Simulation summary

Q: What does r2SCAN meta-GGA give for orthorhombic Au3La2Ni (space group Pmm2, #25)?
A: The number of electrons in occupied 5d states per La atom is 2.2, the centroid of the occupied La 5d PDOS (EF = 0) is -2.72 eV, the number of electrons in occupied 4f states per La atom is 0.2, the centroid of the occupied La 4f PDOS (EF = 0) is -2.26 eV, the number of electrons in occupied 3d states per Ni atom is 8.9 and the centroid of the occupied Ni 3d PDOS (EF = 0) is -1.36 eV.

Q: What does r2SCAN meta-GGA give for rhombohedral Ba3NaO6Ru (space group R-3c, #167)?
A: The average net Bader charge per Na atom is 0.86 e, the average net Bader charge per Ba atom is 1.55 e, the average net Bader charge per Ru atom is 2.02 e and the average net Bader charge per O atom is -1.25 e.

Q: What does r2SCAN meta-GGA give for monoclinic AgIn3Sr2 (space group Cm, #8)?
A: The reflectivity at 450 nm is 54 %, the reflectivity at 550 nm is 61 %, the reflectivity at 633 nm is 59 % and the reflectivity at 650 nm is 58 %.

Task: estimate the r2SCAN meta-GGA result for CoNi3Al4 (space group P4/mmm).
Answer: number of electrons in occupied 3d states per Co atom 8.1, centroid of the occupied Co 3d PDOS (EF = 0) -1.92 eV, number of electrons in occupied 3d states per Ni atom 9.0, centroid of the occupied Ni 3d PDOS (EF = 0) -2.41 eV, number of electrons in occupied 3p states per Al atom 2.4 and centroid of the occupied Al 3p PDOS (EF = 0) -4.51 eV

Task: estimate the r2SCAN meta-GGA result for cubic Ca3Ge4Ni4 (space group I-43m, #217).
Answer: L* 76, a* 3, CIELAB b* 8 and CIELAB chroma 8

Task: estimate the r2SCAN meta-GGA result for rhombohedral C2ScTa (space group R-3m, #166).
Answer: ħω_p 3.76 eV, r.m.s. Fermi speed 7.28 ×10⁵ m/s, figure of merit ρ0λ 25.8 ×10⁻¹⁶ Ω m², lowest free-carrier plasma energy 3.60 eV, largest principal value of ωp 3.83 eV and ρ0λ along the best axis 25.0 ×10⁻¹⁶ Ω m²

Q: What does r2SCAN+rVV10 give for cubic Bi12CaPt4 (space group Im-3, #204)?
A: The average volume per atom is 28.6 Å3/atom.

Task: estimate the r2SCAN meta-GGA result for orthorhombic Ba3In8Sn3 (space group Immm, #71).
Answer: E_form -0.46 eV atom⁻¹